{"formula": "cesium iron titanium oxide (CsFeTiO4)", "sg": "P63, No. 173", "xc": "r2SCAN+U", "E_form [eV atom⁻¹]": -2.45}
{"formula": "ZrOCl2", "sg": "P63/mmc, No. 194", "xc": "r2SCAN+rVV10", "magnetic moment [μ_B/atom]": 0.00}